First-principles data

Formula	Space group	System	Theory	Remark	Result
SiH2I2 adsorbed on Si-terminated IrSi(011) (axes b < a < c) precovered with 4.4 PF3 per nm²	-	lateral cell area: 1.57 nm²	rev-vdW-DF2	this method missed its lab check on clean surfaces	surface binding energy of the adsorbate, E$_b$ (negative if bound) -0.36 eV
bixbyite In$_2$O$_3$	#206	molybdenum replacing indium (Mo$_\text{In}$), charge +2, spin 1/2, on the In site with 6 O at a mean 2.19 Å, about C2 symmetry, nucleus: In with 6 O at 2.16 to 2.31 Å, 3.82 Å from the atom with the most spin, mean of 2 alike	r2SCAN on HSE06 geometries	rough, as it's sensitive to the k-mesh; the isotropic part lacks core polarization	indium-115 isotropic HFC constant 9.06 MHz; axial hyperfine parameter b for indium-115 (with A∥ = a + 2b) 0.71 MHz
β-Ga$_2$O$_3$	-	defect pair of aluminum replacing gallium and lithium at an interstitial site (Al$_\text{Ga}$–Li$_\text{i}$), charge state +1, at the Ga site coordinated by 6 O at 1.94–2.07 Å	r²SCAN	such values missed their lab check	initial-state O 1s BE shift vs. pristine bulk (one atom at 3.3 Å from the defect center, lower-valued of 2 distinct environments there) 0.37 eV; initial-state O 1s core-level shift (CLS, binding-energy scale) from pristine bulk for one atom in the shell 3.3 Å from the defect center, higher in value of the shell's 2 site classes 0.55 eV; initial-state ΔBE(O 1s) vs. defect-free crystal (single atom at r = 3.4 Å from defect center) 0.21 eV; initial-state ΔBE(O 1s) vs. defect-free crystal (single atom at r = 3.5 Å from defect center) 0.39 eV; initial-state ΔBE(O 1s) vs. defect-free crystal (single atom at r = 4.7 Å from defect center) 0.52 eV; initial-state ΔBE(O 1s) vs. defect-free crystal (single atom at r = 5.2 Å from defect center) 0.52 eV
monoclinic ZrO2	P21/c	F on O's site next to Hf on Zr's site, charge 0, spin 1/2, on the O site with 3 Zr at a mean 2.09 Å, about C1 symmetry, nucleus: Zr with 7 O at 2.07 to 2.26 Å, 3.39 Å from the atom with the most spin	PBEsol on HSE06 geometries	not checked against measurements	C$_Q$(⁹¹Zr) -27.3 MHz
amorphous oxide with a metal composition of In:Ga:Zn = 1:2:1	-	In atom (with a share of the trapped electrons; neighbours O at 2.11, 2.11 and 2.24 Å; nearest metal In at 2.91 Å; 3.6 Å from the defect) at an O vacancy holding one H (charge -1; as H on metal; the missing O was bonded to 1 In and 2 Ga; nearest metals Ga at 1.9 Å, Ga at 1.9 Å, Zn at 3.0 Å, Ga at 3.1 Å and Ga at 3.2 Å)	r2SCAN ΔSCF	not checked against measurements; a learned potential made the glass; it may ionize in a larger cell; metals trap two of the electrons, and in HSE06 such forms are almost never as stable as charge +1; includes a lasting rearrangement of the glass; without the cell's charged background, about 0.2 eV higher per unit of positive charge	core-electron binding energy shift ΔCEBE of In 3d from the In mean in the defect-free film -0.76 eV
N on O's site near the interface of SiO2 on Si3N4	-	1.4 Å into the amorphous SiO2 from interface 2, at a site bonded to 2 Si, Fermi level at the VBM of amorphous Si3N4, against N2 molecules and O2 molecules	HISS	one site in one model; not checked against measurements	formation energy of the defect with charge q = +1 4.68 eV; formation energy of the defect with charge q = 0 5.18 eV; formation energy of the defect with charge q = -1 6.95 eV
a-InGaZnO$_4$ (low density, 5.53 g/cc)	-	O atom (neighbours Ga at 1.84 Å (which has 4 O), Zn at 1.96 Å (4 O), In at 2.16 Å (5 O), Zn at 2.18 Å (5 O)), undefected host, quenched structure no. 6, broadening width 1 eV, energies corrected to reproduce the experimental peak in ZnO	LAK with a full core hole on r2SCAN geometries	not checked against measurements; a learned potential made the glass	absolute height of the 1st of 2 peaks in the oxygen K-edge absorption spectrum 1.17 Mb; σ$_{peak}$ (O K-edge, 2nd of 2 peaks) 0.41 Mb
free-standing single layer of 1T-ZrSe$_2$ with one adsorbed indium atom	-	-	HSE06	such sites, shapes and spins missed their lab check	net spin polarization N_↑ − N_↓ in the +1 charge state 0.0 μB; d$_{NN}$(In–Se), q = +1 3.05 angstrom; out-of-plane height of In above the monolayer's outer atomic plane in the +1 charge state 2.14 angstrom; In Bader charge, charge state +1 0.75 e
reactant complex of the gas-phase reaction Mo(N(CH3)2)4 + cyclo[NHSiH2NHSiH2] → Mo(cyclo[NSiH2NHSiH2])(N(CH3)2)3 + HN(CH3)2	-	singlet; second reactant: a molecular model of a silazane ring of two Si; surface modeled: silicon nitride	ωB97M-V//ωB97X-D3(BJ) (ωB97X-V for some structures)	not checked against measurements; a structure keeps a stray imaginary mode	H − H(separated reactants) at 298 K -41.1 kJ/mol
nitrogen substituting for oxygen together with added hydrogen near the amorphous SiO$_2$/amorphous InGaZnO$_4$ interface	-	z = 6.3 Å into amorphous InGaZnO$_4$, with z = 0 at interface 2	r²SCAN	one site in one model; includes a wider rearrangement of the stack; an unsure charge correction; not checked against measurements	binding energy with respect to atomic H (positive = exothermic binding), q = +2 → +2 3.70 eV
bare AlN(10-10) surface	-	ordered monolayer of the carboxylic acid C12H25NO2 (R-COOH → RCOO* + H*, R = 11-aminoundecyl, H* on a surface anion), 3.24 molecules per square nanometre, with 1 in the computational cell	rev-vdW-DF2	this kind of calculation missed its lab check; such tilts were far too large	chain tilt θ$_t$ away from the perpendicular to the surface 53 degrees
Co at the coincidence interface of Cu(111) with Al-terminated wurtzite AlN(0001)	-	one solute atom per 0.72 nm², matched at 13:9 surface cells, rotated by 13.9°, AlN strained by -2.2% and -2.2%	r²SCAN	this method missed its lab check; an idealized interface, with no sites tried inside the AlN; the host has moments that may be an artifact; the conductor would break within itself first	free-surface minus interface segregation energy per solute atom (Rice-Wang, negative = embrittling), with the solute on the Cu fracture surface 0.03 eV; work of separation with solute minus that without, per area (solute on the Cu side of the fracture) 0.01 J m⁻²
diamond cubic Si	Fd-3m	Te on Si's site next to Te on Si's site, net spin 1 μB at charge +1 and 0 μB at charge 0	DD-r2SCAN	depends on the cell's size; such values missed their lab check	emission FWHM at 0 K for electron capture in charge state +1 0.03 eV; emission bandwidth at 0 K for hole capture by a center of charge 0 0.03 eV
beta-Si$_3$N$_4$	#176	defect pair of magnesium replacing silicon and hydrogen at an interstitial site (Mg$_\text{Si}$–H$_\text{i}$), net spin moment: 1 μB for charge -2, 0 μB for charge -3	HISS	one charge is never the lowest (negative U); it has rearranged away from the named sites; the pair isn't bound at some charges; this method missed its lab check	(2-/3-) defect level above the top of the valence band 4.20 eV; (2-/3-) defect level below the bottom of the conduction band 2.43 eV
amorphous oxide with a metal composition of In:Ga:Zn = 4:1:1	-	O atom (bonded to 2 In and 1 Ga; 3.64 Å from the defect) at an O vacancy (charge 0; the missing O was bonded to 4 In; nearest metals In at 1.9 Å, In at 2.2 Å, In at 2.3 Å, In at 2.7 Å and In at 3.9 Å)	r²SCAN	not checked against measurements; a learned potential made the glass; with the core hole its sign may differ	initial-state O 1s core-level binding energy shift relative to the O average in the defect-free film -0.10 eV; initial-state O 1s core-level binding energy shift relative to the same atom in the defect-free structure -0.16 eV
fluorinated α-Al$_2$O$_3$(0001) with 15.3×10¹⁴ F/cm²	-	ligand transfer F* + AlCl(CH3)2 → CH3* + AlFCl(CH3), which hands CH3 to a top Al atom (originally bonded to 3 O and 3 F; already with 1 CH3 in place of as many F), A = 1.37 nm² per surface cell	rev-vdW-DF2//r2SCAN+rVV10	not checked against measurements; a surface atom is also pulled from its site; other bonds change too	reaction energy from the separated reactants to the adsorbed products, before desorption 0.27 eV
Ru(0001) with 0.25 ML of O in hcp hollows, (2×2)	-	band of the Ru-O stretch of O bonded to C and three Ru (2 modes per cell) at the reacting site after the step MeOH → OMe* + H* (MeOH dissociates at a bond to H), A$_{cell}$ = 1.0 nm²	PBEsol	such values missed their lab check in r2SCAN+rVV10; the product may have lower forms	intensity-weighted centroid of the harmonic frequencies 342 cm^-1
amorphous gallium-zinc oxide (1:1 Ga:Zn)	-	Zn atom (bonded to 4 O; 3.19 Å from the defect) at an O vacancy (charge +2; the missing O was bonded to 1 Ga and 2 Zn; nearest metals Ga at 2.3 Å, Zn at 2.4 Å, Zn at 2.9 Å, Ga at 2.9 Å and Ga at 3.1 Å)	HSE06 on r2SCAN geometries	such values missed their lab check; a learned potential made the glass	⁶⁷Zn NQCC (C_Q) 10.9 MHz
Pd$_2$Si	#189	scandium diffusing by the vacancy mechanism, substitutional on the Pd site, paired with V_Pd	RPBE on r2SCAN geometries	not checked against measurements	vacancy–solute binding energy, positive for attraction 0.07 eV
bare Co(0001) substrate	-	ordered monolayer of the carboxylic acid C12H22O2 (R-COOH → RCOO* + ½ H2, R = undec-10-enyl), 4.76 molecules per square nanometre, with 1 in the computational cell	r2SCAN+rVV10 on rev-vdW-DF2 geometries	this kind of calculation missed its lab check; such changes were mostly too negative	coating-induced work function change -1.27 eV
defect complex of an oxygen vacancy and an added nitrogen atom near the a-HfO$_2$/a-In$_2$O$_3$ heterointerface	-	z = 2.0 Å into amorphous HfO$_2$, with z = 0 at interface 1	r²SCAN	one site in one model; a lower state of another sort isn't counted; a lower structure may be missing; the defect moves or rebonds away from this site; includes a wider rearrangement of the stack; not checked against measurements	ΔE of the passivation reaction with N$_2$ molecules as reference, E$_F$ = midgap of a-In$_2$O$_3$ (ΔE < 0 exothermic) 0.83 eV; DFT reaction energy of NH$_3$ passivation with 3/2 H$_2$ by-product, E$_F$ at mid-gap in amorphous In$_2$O$_3$ (negative values exothermic) 1.82 eV
near-interface V_O at Si(001)/SiO$_2$, interface model 3	-	0.1 Å into the amorphous SiO2 from interface 1, total charge 0, reaction: Si-Si + H2O → Si-OH + H-Si	RPBE	one path at one site in one model; not checked against measurements	E$_{IS}$ relative to neutral site + H$_2$O(g) 0.94 eV; energy at the top of the minimum-energy path relative to the unreacted neutral site and isolated H$_2$O 2.64 eV; final-state energy on the reaction path, measured from the unreacted neutral site and isolated H$_2$O 0.47 eV
gaseous Ti(C16H29Si)(C7H7) (C16H29Si has SMILES Cc1c(C(C)C)c(C(C)C)c(C)[c-]1[Si](C)(C)C, C7H7 has SMILES C1=CC=C[CH-]C=C1)	-	from the crystal with space group Cmce, 4 formula units per primitive cell, hypothetical packing copied from the Zr analogue	rev-vdW-DF2	-	permanent electric dipole moment (μ) 2.56 D; ⟨Ti–C⟩ 2.268 angstrom
aqueous cleavage of the Si-Si bond of SiH(OSiH3)(SiH3)-SiH3 (a cluster model of silicon's native oxide) by water (helped by H3PO4)	-	explicit solvation by 3 further H2O, 1 mol dm⁻³ etchant, by an associative mechanism	PBE0-D3(BJ)/SMD//B3LYP-D4	this method missed its lab check; in ωB97M-V/SMD it lies below a neighboring minimum, so is no barrier from that side	Gibbs free energy change at 25 °C from the separated reactants to the third transition state (2 H transfers) 81.5 kJ/mol